{"compound": "delafossite InCuO2", "method": "revPBE+D3", "remark": "the highest polar mode's", "zone-center TO phonon frequency [cm^-1]": 598}
{"compound": "rock-salt RbBr", "space_group": "#225", "measured": "zone-centre TO phonon 88 cm⁻¹ (infrared reflectivity oscillator fit)", "method": "revTPSS", "zone-center TO phonon frequency [cm^-1]": 77.2}
{"compound": "zinc-blende AlP", "measured": "zone-centre TO phonon 54.5 meV, or 440 cm⁻¹ (zincblende)", "method": "r2SCAN meta-GGA", "zone-center TO phonon frequency [cm^-1]": 439}
{"compound": "rock-salt YbTe", "measured": "zone-centre TO phonon 98 cm⁻¹ (IR)", "method": "GGA-PBE", "zone-center TO phonon frequency [cm^-1]": 111}
{"compound": "NiLiPO4", "space_group": "#62", "method": "GGA-PBEsol", "remark": "the highest polar mode's", "zone-center TO phonon frequency [cm^-1]": 1085}
{"compound": "zinc-blende AlAs", "space_group": "#216", "measured": "zone-centre TO phonon 364 cm⁻¹ (300 K)", "method": "revPBE+D3", "zone-center TO phonon frequency [cm^-1]": 367}
{"compound": "zinc-blende CdTe", "measured": "zone-centre TO phonon 144.7 cm⁻¹", "method": "MS2", "zone-center TO phonon frequency [cm^-1]": 137}
{"compound": "zinc-blende HgSe", "space_group": "F-43m", "measured": "zone-centre TO phonon 121 cm⁻¹ (cubic)", "method": "r²SCAN0", "zone-center TO phonon frequency [cm^-1]": 118}